Calculated properties

Task: estimate the r²SCAN+SOC result for Ag2Zn4AlSi in #187.
Answer: density of states within about 0.2 eV of the Fermi level 0.281 states/eV per atom

Task: estimate the PBEsol result for RuRhP in #216.
Answer: elastic constant C44 43.75 GPa, Drude plasma energy (mean over directions) 7.425 eV, resistivity times mean free path, ρλ (mean over directions) 5.556 10⁻¹⁶ Ω m², Poisson's ratio (Hill average) 0.361, longitudinal speed of sound in a polycrystal 6.252 km/s and transverse speed of sound in a polycrystal 2.913 km/s

Q: What does r2SCAN give for BaScSiF in #129 (under biaxial strain of +1.5% in the (100) plane) (remark: without LO-TO splitting)?
A: The highest zone-center phonon frequency is 315 cm⁻¹.

Task: estimate the SCAN+rVV10 result for AlSi3C3N in #6.
Answer: volume 10.3 Å³ per atom

Q: What does HSE06 give for HfTaNbC3 in #44?
A: The formation energy is -0.86 eV per atom.

Q: What does PBEsol give for Zn2GeSiAs4 in #82?
A: The hole mass (harmonic mean over directions) is 0.112 m_e, the shear modulus (Hill average) is 42.20 GPa, the Young's modulus (Hill average) is 105.8 GPa, the elastic constant C11 is 110.7 GPa and the elastic constant C12 is 51.63 GPa.

Task: estimate the PET-OMAD-S+D3(BJ) (machine-learned potential) result for Ga5Al2SbAs6 in #160.
Answer: elastic constant C44 31.65 GPa, Poisson's ratio (Hill average) 0.275, Vickers hardness (empirical estimate) 5.388 GPa, longitudinal speed of sound in a polycrystal 4.768 km/s, transverse speed of sound in a polycrystal 2.655 km/s and elastic Debye temperature 310.3 K

Task: estimate the HSEsol result for In2Ga3Sb2As3 in #44.
Answer: volume 26.7 Å³ per atom

Q: What does DD-RSH-CAM give for SeS2 in C2 (+1% uniaxial strain along [010])?
A: The calculated band gap is 2.59 eV.

Task: estimate the PBEsol result for Y2Co2Te in #187.
Answer: lowest optical phonon at the zone centre (negative if imaginary) 93.01 cm⁻¹

Q: What does r²SCAN+SOC give for Ga4AlN4As in #119?
A: The formation energy is -0.58 eV per atom.

Q: What does r²SCAN+D3(BJ) give for TaVPt6 in Cmmm (+0.8% biaxial strain in the (001) plane)?
A: The volume is 15.1 Å³ per atom.

Q: What does PBEsol give for LaTlSe2 in #166?
A: The mean electron effective mass is 1.09 electron masses.

Q: What does r2SCAN give for Ba4Mg2BiAsSb2 in Pm (remark: without LO-TO splitting)?
A: The highest zone-center phonon frequency is 263 cm⁻¹.

Task: estimate the PBEsol result for Zr2InN in #166.
Answer: resistivity at 300 K 27.6 μΩ cm

Q: What does GFN1-xTB (tight binding) give for Be2SeTe in I-42d (+2.25% biaxial strain in the (100) plane, other dimensions held)?
A: The energy relative to the unstrained cell is 11.54 meV/atom and the mean in-plane stress, positive in tension is 4.066 GPa.